near-interfacial silicon vacancy in a SiO2/Si0.75Ge0.25 heterostructure ((110) orientation, Si0.75Ge0.25 strained in plane to match silicon), d = 8.7 Å from interface 1 into Si0.75Ge0.25, NN: 4 Si / TASK (remark: one site in one model; one charge is only metastable; a nearby site is lower; a lower state of another sort isn't counted; not converged with the cell's size; the same calculation in HSE06 missed its lab check) / +2/+1 CTL relative to the Si0.75Ge0.25 VBM: -0.57 eV / +1/0 CTL relative to the Si0.75Ge0.25 VBM: -0.40 eV
V_Ge near the interface of HfO2/SiO2 on Si0.75Ge0.25(001) strained to Si, 4.5 Å deep in Si0.75Ge0.25, measured from interface 4 (lower (001) face of Si0.75Ge0.25 against SiO2), 1 Ge + 3 Si neighbours / r²SCAN (remark: one site in one model; one charge is only metastable; a nearby site is lower; a lower state of another sort isn't counted; not converged with the cell's size; the same calculation in HSE06 missed its lab check) / +1/0 CTL relative to the Si0.75Ge0.25 VBM: -0.05 eV